Mg3Y4Ir [P4/mmm, no. 123] by EV93 -> density of states within about 0.4 eV of the Fermi level 0.818 states/eV per atom
SnSi3C [Cm, no. 8] by TPSS -> density of states within about 0.4 eV of the Fermi level 0.161 states/eV per atom
RhIn5 [I4/mcm, no. 140] by r2SCAN meta-GGA -> density of states within about 0.4 eV of the Fermi level 0.394 states/eV per atom
Ba7Al13 [P-3m1, no. 164], substitutional Ga impurity at the Al site (GaAl) (6-fold site), substitution level 1/26 by HSE06 hybrid DFT -> density of states within about 0.4 eV of the Fermi level 0.373 states/eV per atom
Hf4Nb3C7 [C2/m, no. 12] by r2SCAN meta-GGA -> density of states within about 0.4 eV of the Fermi level 0.262 states/eV per atom
Pd2NiZn [P4/mmm, no. 123] by GGA-PBEsol -> density of states within about 0.4 eV of the Fermi level 1.000 states/eV per atom
Ti3Al2 [R-3m], Ta substituting for Ti (next to 6 Al and 8 Ti), 1 in 21 by MVS -> density of states within about 0.4 eV of the Fermi level 0.584 states/eV per atom, spin polarisation near the Fermi level -9.83 %, net spin moment of the cell 9.518 μB, largest spin moment on one atom 0.726 μB
Sc3Cu3SiGe2 [P31m], Zn substituting for Cu, 1 in 9 by mBEEF -> density of states within about 0.4 eV of the Fermi level 0.247 states/eV per atom
MAX-phase Ti2GaC, substitutional Mo impurity at the Ti site (MoTi), substitution level 1/16 by HSE06 hybrid DFT -> density of states within about 0.4 eV of the Fermi level 0.262 states/eV per atom
Mg4Au2Ag3 [P-3m1, no. 164], neutral Ag vacancy (VAg) (14-fold site), 36-site supercell by r2SCAN meta-GGA -> density of states within about 0.4 eV of the Fermi level 0.268 states/eV per atom
NbW3S5Se3 [P3m1], neutral Nb-on-W antisite (site 3 of 3), 36-atom cell by GAM -> density of states within about 0.4 eV of the Fermi level 0.310 states/eV per atom
CaRu2Zn2B [P4/mmm, no. 123] by HSE06 hybrid DFT -> density of states within about 0.4 eV of the Fermi level 0.399 states/eV per atom